DFT results

Ni5Zn4Ga (P4/mmm) by r²SCAN → volume 11.7 Å³ per atom
Y3Sc (Pmmn, No. 59) by r²SCAN → volume 31.4 Å³ per atom
Pd8Cu2Al (C2/m, No. 12) by r²SCAN → volume 14.2 Å³ per atom
PaBe13 (Fm-3c, No. 226) by r²SCAN → volume 9.5 Å³ per atom
LaNiSbH2 (P63/mmc) by r²SCAN → volume 14.7 Å³ per atom
Ba2SnBiP (P2_1/m, No. 11) by r²SCAN+rVV10 → volume 38.1 Å³ per atom
K2Cu3RhF12 (C2, No. 5) by r²SCAN → volume 15.2 Å³ per atom
SrNiAuSn2 (P4/nmm, No. 129) by r²SCAN → volume 22.5 Å³ per atom
Zn3MnCr8Te16 (R3m, No. 160) by r²SCAN+rVV10 → volume 26.3 Å³ per atom
MgTi5Co4 (P4/mmm, No. 123) by r²SCAN → volume 14.6 Å³ per atom
ordered Ta1.5Nb0.5Mn (P4/mmm, No. 123) by r²SCAN → volume 15.5 Å³ per atom
AcPS (Pnma, No. 62) by r²SCAN+rVV10 → volume 25.3 Å³ per atom
HfRh2Au (P4/mmm, No. 123) by r²SCAN → volume 15.8 Å³ per atom
Hf6AuSn2 (P-62m, No. 189) by r²SCAN → volume 21.5 Å³ per atom
Cs2Na3Cl5 (Immm) by r²SCAN+rVV10 → volume 30.4 Å³ per atom
In4Cl3F (Pmn21) by r²SCAN+rVV10 → volume 26.6 Å³ per atom